First-principles data

r2SCAN run on Ga2Mn(1 1 1) slab (P4/mmm, #123) finished: vacuum work function = 4.49 eV
r2SCAN run on ZnMnS2 (P3m1) finished: largest atom-resolved magnetic moment = 4.12 Bohr magnetons, volume magnetization μ_0M = 0.00 T, energy of the lowest non-ferromagnetic order relative to the ferromagnetic state = -129 meV per magnetic atom